compound	space group	method	calculated band gap [eV]
MgYAgAu	I4/mmm	HSE06	0.0
SrPtAuAl₅	Imm2	vdW-DF2	0.0